{"compound": "NiF3", "space_group": "R-3", "method": "r2SCAN+U", "density [g/cm³]": 4.49, "energy above competing phases [meV/atom]": -94}
{"compound": "MgH4TeO6", "space_group": "P1, triclinic", "method": "r2SCAN+rVV10", "density [g/cm³]": 4.20, "energy above competing phases [meV/atom]": 20, "cohesive energy [eV/atom]": 4.00}
{"compound": "LiPbBO3", "space_group": "P3, trigonal", "method": "DFT-r2SCAN", "volume [Å³/atom]": 14.8}
{"compound": "InSbTe2", "space_group": "R-3m", "method": "DFT-PBE", "density [g/cm³]": 6.19, "energy above competing phases [meV/atom]": 41, "cohesive energy [eV/atom]": 2.64, "states at Fermi level [per eV per atom]": 0.028}
{"compound": "CuAu-ordered CuInTe2", "space_group": "P-4m2", "method": "DFT-r2SCAN", "shear modulus [GPa]": 22, "Young's modulus [GPa]": 57, "lab value": "CuInTe2 (chalcopyrite, I-42d): Young's modulus = 64 GPa (ultrasound)"}
{"compound": "Ca2Cu3O2Cl4", "space_group": "I4/mmm", "method": "r2SCAN+rVV10", "net magnetic moment [μB/atom]": 0.00}
{"compound": "Sr3NiCmO6", "space_group": "R-3c", "method": "DFT-r2SCAN", "formation energy [eV/atom]": -2.69}
{"compound": "LaPdBi", "space_group": "F-43m", "method": "DFT-PBE", "volume [Å³/atom]": 28.1}
{"compound": "CN2S2Cl2", "space_group": "Fmm2, orthorhombic", "method": "r2SCAN+D4", "computed least direct gap [eV]": 0.94}
{"compound": "Be2Fe(PO4)2", "space_group": "P-3, trigonal", "method": "r2SCAN+U", "remark": "the magnetic order is undecided", "net magnetic moment [μB/atom]": 0.31}
{"compound": "NaLa2PS2", "space_group": "P63/mmc, hexagonal", "system": "element: Na", "method": "PET-MAD, harmonic, on a structure that the potential relaxed and DFT didn't", "lowest optical phonon at Γ (negative if imaginary) by a learned potential [cm⁻¹]": 16, "highest phonon at Γ without the LO shift by a learned potential [cm⁻¹]": 287, "lowest phonon among the waves that double the cell (negative if imaginary) by a learned potential [cm⁻¹]": 11, "most imaginary phonon (negative, or 0 if there is none) by a learned potential [cm⁻¹]": 0, "top of the phonon spectrum by a learned potential [cm⁻¹]": 287, "mean phonon frequency by a learned potential [cm⁻¹]": 154}
{"compound": "CaPtSi", "space_group": "P213, cubic", "method": "DFT-r2SCAN", "formation energy [eV/atom]": -1.07}
{"compound": "NaInS2", "space_group": "R-3m, rhombohedral", "method": "DFT-PBE", "formation energy [eV/atom]": -0.88}
{"compound": "La4IrBr5", "space_group": "C2/m, monoclinic", "method": "r2SCAN+rVV10", "remark": "the magnetic order is undecided", "largest atomic moment [μB]": 0.11, "magnetisation [T]": 0.05, "size of the spin polarisation at Fermi level [%]": 25}
{"compound": "CuScSe2", "space_group": "P3m1, trigonal", "method": "DFT-HSE06", "computed least direct gap [eV]": 2.24}
{"compound": "LaMgRh3Ga", "space_group": "P-6m2", "method": "DFT-r2SCAN", "net magnetic moment [μB/atom]": 0.00}
{"compound": "NdFeO3", "space_group": "R-3c", "method": "DFT-r2SCAN", "remark": "4f levels left out", "computed least direct gap [eV]": 1.70, "lab value": "NdFeO3 (orthorhombic, Pnma): optical gap = 2.06 eV"}
{"compound": "L10 CoNi", "method": "DFT-r2SCAN", "volume [Å³/atom]": 10.6}
{"compound": "TiBeGe", "space_group": "P4/nmm, tetragonal", "method": "r2SCAN+rVV10", "formation energy [eV/atom]": -0.43}
{"compound": "Cs2NaMnCl6", "space_group": "P4/mmm, tetragonal", "method": "r2SCAN+U+rVV10", "density [g/cm³]": 3.38}
{"compound": "PmMgAg2", "space_group": "R-3m, rhombohedral", "method": "DFT-r2SCAN", "remark": "4f moments left out", "net magnetic moment [μB/atom]": 0.00}
{"compound": "UTaO5", "space_group": "Pma2, orthorhombic", "method": "r2SCAN+rVV10", "volume [Å³/atom]": 14.0}
{"compound": "CsTl4Br5", "space_group": "P4/mmm, tetragonal", "method": "DFT-HSE06", "computed band gap [eV]": 2.85}
{"compound": "MgInAlTe4", "space_group": "I-4", "method": "r2SCAN+rVV10", "formation energy [eV/atom]": -0.64}
{"compound": "PtSnTe", "space_group": "Pca21", "method": "DFT-r2SCAN", "density [g/cm³]": 10.46, "energy above competing phases [meV/atom]": -93, "cohesive energy [eV/atom]": 4.30}
{"compound": "Tl3CoCl5", "space_group": "I4/mcm, tetragonal", "method": "r2SCAN+U", "largest atomic moment [μB]": 2.58, "magnetisation [T]": 0.00, "lead of parallel spins over the best other order [meV per magnetic atom]": -1}
{"compound": "Cu2Ti3O7", "space_group": "C2/m, monoclinic", "method": "DFT-HSE06", "computed band gap [eV]": 2.22}
{"compound": "SrAgP", "space_group": "P63/mmc, hexagonal", "method": "HSEsol", "net magnetic moment [μB/atom]": 0.00}
{"compound": "EuCuF4", "space_group": "I4/mcm, tetragonal", "method": "DFT-r2SCAN", "density [g/cm³]": 5.84, "cohesive energy [eV/atom]": 4.71, "states at Fermi level [per eV per atom]": 0.95}
{"compound": "LiCoO2", "space_group": "C2/m, monoclinic", "method": "DFT-r2SCAN", "computed band gap [eV]": 0.00}
{"compound": "HfOS", "space_group": "P3m1, trigonal", "method": "DFT-HSE06", "computed band gap [eV]": 3.04}
{"compound": "Pd2ZrF8", "space_group": "I422", "system": "no spin", "method": "DFT-r2SCAN", "bulk modulus [GPa]": 64}